According to ωB97M-V//ωB97X-D3(BJ), gaseous CuH(acac)⁺ (rearranged, cation of: (acetylacetonato)hydridocopper) has a ground-state spin multiplicity of 1.

At the ωB97M-V//ωB97X-D3(BJ) level, gaseous FeCl2(CO)⁺ (cation of: carbonyldichloroiron) shows a ground-state spin multiplicity of 6.

At the ωB97M-V//ωB97X-D3(BJ) level, gaseous Ru(allyl)(CO)3 (name: (allyl)tricarbonylruthenium) shows a ground-state spin multiplicity of 2.

At the ωB97M-V//ωB97X-D3(BJ) level, gaseous BH(PH3) (name: hydrido(phosphine)boron) shows a ground-state spin multiplicity of 3.

According to ωB97M-V//ωB97X-D3(BJ), gaseous BH(AsH3)⁻ (rearranged, anion of: (arsine)hydridoboron) has a ground-state spin multiplicity of 2.

According to ωB97M-V//ωB97X-D3(BJ), gaseous TiCl(OMe) (name: chloro(methoxo)titanium) has a ground-state spin multiplicity of 3.

According to ωB97M-V//ωB97X-D3(BJ), gaseous RuH2⁻ (anion of: ruthenium dihydride) has a ground-state spin multiplicity of 4.

According to ωB97M-V//PBE0-D3(BJ), gaseous Rh(hfac)(CO)2 (hfac: hexafluoroacetylacetonato) has a ground-state spin multiplicity of 1.